{"formula": "Si dangling bond (backed by two Si and one Ge) with Sb in place of the Si near the interface of SiO2 on Si0.5Ge0.5(001) strained to Si", "case": "0.8 Å from interface 2 on the Si₀.₅Ge₀.₅ side", "xc": "r²SCAN", "remark": "one site in one model; shallow levels aren't counted", "q (E_VBM ≤ E_F ≤ E_CBM, Si₀.₅Ge₀.₅) [e]": 0.00}
{"formula": "Ge vacancy with added 4 H near the interface of pseudomorphic Si0.5Ge0.5 on Si(001)", "case": "3.5 Å from interface 1 on the Si₀.₅Ge₀.₅ side", "xc": "r²SCAN", "remark": "one site in one model; shallow levels aren't counted", "q (E_VBM ≤ E_F ≤ E_CBM, Si₀.₅Ge₀.₅) [e]": 0.00}